First-principles data

Task: estimate the r²SCAN+SOC result for K2TaNbO6 (space group P4/mmm) (+4.5% uniaxial strain along [100]).
Answer: strain energy per atom 28.68 meV/atom and tension-positive uniaxial stress 15.02 GPa

Q: What does GGA-PBE give for rock-salt CdTe (space group Fm-3m)?
A: The DOS near EF (about ±0.2 eV) is 0.444 states/eV per atom and the average vF is 5.296 10⁵ m/s.

In the lab, unstrained FeF2 (P42/mnm) shows an ordered moment of 4 μB (for Fe, 23 K).
Task: estimate the r²SCAN result for rutile FeF2 (space group P42/mnm) (+2% biaxial strain in the (001) plane, other dimensions held).
Answer: maximum site-projected spin moment 3.691 Bohr magnetons, strain energy per atom 5.396 meV/atom and mean in-plane stress σ∥ (positive = tensile) 4.226 GPa

Task: estimate the r²SCAN result for WMoN2 (space group Pmc21).
Answer: formation energy per atom -0.40 eV atom⁻¹

Q: What does GGA-PBE give for YTi2Pb2Sb (space group P4mm, tetragonal) (at p = 2 GPa)?
A: The DOS near EF (about ±0.2 eV) is 0.937 states/eV per atom.

Q: What does GGA-PBEsol give for BaHfO2Cl2 (space group P4mm, tetragonal)?
A: The computed band gap Eg is 2.00 eV.

Q: What does GFN1-xTB (tight binding) give for willemite-II Si3N4 (space group I-43d) (+2% biaxial strain in the (001) plane)?
A: The strain energy per atom is 7.732 meV/atom and the mean in-plane stress σ∥ (positive = tensile) is 5.916 GPa.

Q: What does GGA-PBE give for Hf3Ti2N5 (space group R-3m) (-0.5% uniaxial strain along [11-20])?
A: The computed band gap Eg is 0.00 eV.

Task: estimate the PET-MAD-S 1.6 (machine-learned potential) result for TiPdZn2 (space group Fm-3m, cubic) (uniaxial [110] strain of +0.8%).
Answer: atomic volume 14.3 Å3/atom

Task: estimate the PBE0 result for ordered Mg0.5Cd0.5Se0.5Te0.5 (space group Pmm2, orthorhombic).
Answer: computed band gap Eg 2.66 eV

Task: estimate the GGA-PBEsol result for LuAg2 (space group I4/mmm, tetragonal) (lattice parameters set to ScAg2 values).
Answer: average nearest-neighbor distance 2.864 Å and average of the 10 shortest interatomic distances from the Lu site 2.896 Å

Measurements on Ba2FeMoO6 (Fm-3m) find a saturation moment per atom of 0.3 μB (double perovskite, polycrystal, high-field value, low temperature, SQUID magnetometry).
Q: What does vdW-DF-cx give for double perovskite barium iron molybdenum oxide?
A: The net spin moment is 0.40 μB per atom.